At the HSE06 hybrid DFT level, In$_5$C$_3$N [P6$_3$mc, no. 186] shows a calculated bandgap of 0.00 eV.